Simulation summary

With r²SCAN+rVV10, we obtain for CsLi2Bi in Pmmn a V/N of 32.9 A^3/atom.

Calculations on Zn3BeTe4 in Pmn21 with r²SCAN+rVV10, harmonic yield a lowest zone-center optical phonon frequency from r2SCAN (imaginary modes shown as negative) of 37 cm-1, a highest zone-centre mode frequency from r²SCAN, neglecting LO–TO splitting of 453 cm-1, a min. cell-doubling phonon freq. (r2SCAN, imaginary as negative) of 23 cm-1, a most negative vibrational frequency with the r2SCAN meta-GGA (0 if all frequencies are real) of 0 cm-1, a highest r2SCAN phonon frequency of 457 cm-1 and a ⟨ω_ph⟩ (r2SCAN) of 163 cm-1.

With r2SCAN meta-GGA, we obtain for Hg3WO5 in P3m1 a V/N of 16.9 A^3/atom.

Calculations on YCuH4 in P4/nbm with r2SCAN meta-GGA yield a V/N of 9.8 A^3/atom.

Calculations on a (101)-oriented surface of K3PtO4 in P4/mmm with r2SCAN meta-GGA yield a γ_surf of 0.16 J m⁻².

Calculations on Mn2IrB2 in Cmmm with r2SCAN meta-GGA yield an E_f of -0.41 eV/atom.

With r2SCAN meta-GGA, we obtain for a (10-10)-oriented surface of GaHf3N2 in P63/mmc a γ_surf of 1.71 J m⁻².

With r²SCAN+rVV10, we obtain for Hg(OH)F in P212121 an E_f of -1.17 eV/atom.